Simulation summary

When NaCs2SbF6 in R-3m is calculated with r²SCAN, the E(VB) − E(VB−1) is 0.00 eV.
We ran r²SCAN on Tl6UO6 in R-3 and found that its E(VB) − E(VB−1) is 0.05 eV.
We ran r²SCAN on Ag2NaPS4 in I-42m and found that its E(VB) − E(VB−1) is 0.20 eV.
We ran r2SCAN+rVV10 on C14H8Cl4N2OS in P-1 and found that its E(VB) − E(VB−1) is 0.05 eV.
We ran r2SCAN+rVV10 on PaBa2RbS5 in Immm and found that its E(VB) − E(VB−1) is 0.35 eV.
When Rh2PdLi2O6 in C2/m is calculated with r²SCAN, the E(VB) − E(VB−1) is 0.03 eV.
We ran r2SCAN+rVV10 on Ta3SBr6Cl in P3m1 and found that its E(VB) − E(VB−1) is 0.00 eV.
When GeSb2Se4 in R3m is calculated with r2SCAN+rVV10, the E(VB) − E(VB−1) is 0.62 eV.
We ran r²SCAN on Zn3SrBa2F12 in R-3m and found that its E(VB) − E(VB−1) is 0.19 eV.
When Ca4P6N12S in I-43m is calculated with r²SCAN, the E(VB) − E(VB−1) is 0.00 eV.
We ran r²SCAN on NaSn4P3O12 in R3c and found that its E(VB) − E(VB−1) is 0.00 eV.
We ran r2SCAN+rVV10 on Ag4BaTe3 in P4/mmm and found that its E(VB) − E(VB−1) is 0.00 eV.
We ran r²SCAN on ordered K0.5Na0.5OH in I4/mcm and found that its E(VB) − E(VB−1) is 0.09 eV.
We ran r2SCAN+rVV10 on YInS3 in P21/m and found that its E(VB) − E(VB−1) is 0.05 eV.
When K3H2I in P-3m1 is calculated with r2SCAN+rVV10, the E(VB) − E(VB−1) is 0.00 eV.
We ran r²SCAN on langasite-type Ba3Zn3TeO14P2 and found that its E(VB) − E(VB−1) is 0.00 eV.